First-principles data

crystal & system & method & remark & formation energy with respect to the stoichiometric interface and N$_2$ at 0 K, without corrections [eV per N added] \\
\hline
a shorted capacitor of polar (Pca21) Hf0.5Zr0.5O2 (111) between Ir(111) electrodes & 6 cation planes thick, ordered alloy, fcc Ir strained to fit the film, abrupt single-domain model, polarization counted from cubic fluorite, with 1/2 N added for each outermost cation at its top interface, polarized away from the top interface & PBEsol on r2SCAN+rVV10 geometries & not checked against measurements; includes any change in the interface's reconstruction & 0.25 \\